monoclinic Ta2As3 [No. 12] by DFT (r2SCAN) -> net magnetic moment 0.00 μB/atom